Computed values

A neutral Au vacancy in KAuSe2 (P4/mbm) (32-atom cell) was studied in HSE06 (remark: doubtful), where its net spin moment of the cell equals 0.000 μB and its largest spin moment on one atom equals 0.000 μB.